the reaction HfF4* + Si* → HfF3* + SiF* on Si-terminated HfSi(210) (axes b < c < a); optB88-vdW//rev-vdW-DF2 (remark: this method puts whole depositions too far uphill); energy change of the surface reaction, each species adsorbed on its own: 1.01 eV
transition state of the gas-phase protolysis Ti(CH3)2Cp2 + CH3OH → Ti(CH3O)(CH3)2Cp + CpH, reaction path with spin multiplicity 1; ωB97X-D3(BJ); magnitude of the imaginary vibrational frequency: 1218 cm⁻¹; net Hirshfeld charge on the first reactant moiety: -0.05 e
Zr(CH3O)(MeCp) adsorbed on Al-terminated D023-ZrAl3(110); rev-vdW-DF2; d(Zr_ads–Al_surf), shortest: 2.87 Å; d(O_ads–Al_surf), shortest: 1.88 Å; largest Zr-C bond length inside the adsorbate: 2.57 Å; d_max(C-C) within the adsorbate: 1.50 Å; r(Zr–O) within the adsorbate: 2.15 Å; r(C–O) within the adsorbate: 1.43 Å
fifth transition state in the aqueous cleavage of the Zr-O bond of Zr(OH)3-OZr(OH)3 (a cluster model of ZrO2) by two HF, 3 further explicit waters, etchant at 1 mol/L, its parts already together, a path on which the metal first binds the new group; at this point: Zr-O breaks; B3LYP-D4/C-PCM; Zr–O_LG distance (LG: leaving group): 3.061 Å; magnitude of the imaginary vibrational frequency: 116 cm⁻¹
In-Ga-Zn oxide (amorphous, 2:1:3 metal atomic ratio), O atom (bonded to 1 In, 1 Ga and 1 Zn; 3.20 Å from the defect) at interstitial H (charge -1; as H on metal; nearest metals Ga at 1.6 Å, In at 1.9 Å, Zn at 2.7 Å, Zn at 3.0 Å and Ga at 3.2 Å); HSE06 on r2SCAN geometries (remark: such values missed their lab check; a learned potential made the glass; usually not the lowest form at this charge); C_Q (e²qQ/h) of ¹⁷O: 4.86 MHz
Ru(CH3)Cp(CO)2 adsorbed on Ru(0001) precovered with 10.1 O per nm², 1.59 nm² cell; rev-vdW-DF2; net Bader charge of the adsorbate: -0.21 e; ΔΦ_ads: -1.22 eV; highest harmonic wavenumber of the adsorbate: 3168 cm⁻¹
cubic CaF2, Rh atom occupying a Ca lattice site (Rh_Ca); DD-RSH-CAM; PL FWHM (300 K, hole capture, initial charge -1): 0.86 eV
a free-standing (101) film of 6 cation layers cut from anatase (I41/amd) TiO2, 2×1 cell, bare, doped with 1 Ge for Ti per 39 Å² cell, dopants in the outermost cation layer; LDA on r2SCAN+rVV10 geometries (remark: the same calculation in r2SCAN+rVV10 missed its lab check); segregation energy per Ge atom from the film center, negative if favored: 0.079 eV per Ge